Computed values

At the r2SCAN+U+rVV10 level, SrMnCl4 in I41/amd shows a cell volume per atom of 29.7 Å³/atom.